Crystal & Symmetry & Case & Functional & Remark & Result \\
\hline
tetragonal Ba2HFBr2 & P-4m2, no. 115 & - & M06-SX & - & calculated maximum gap around the Fermi energy 5.165 eV; calculated energy gap between occupied and unoccupied states 5.165 eV \\
In8P4As3Sb & Cm & Hg substituting for In (site 7 of 8), 1 in 16 & DFT-HSE06 & - & calculated energy gap between occupied and unoccupied states 0.000 eV \\
SnPbSSe (11-20) & R3m, rhombohedral & t$_{film}$ = 10.5 Å & MS1 & doubtful: the cells may differ in a second way, such as a distortion that only some of them made, so their differences needn't come from the stated change & ionization potential 4.45 eV \\
Tl$_{9}$GdTe$_{6}$ & I4/m, tetragonal & Hg atom occupying a Tl lattice site (9-fold site), 1/18 substitution & DFT-PBEsol & - & ΔE$_{sub}$ 0.64 eV \\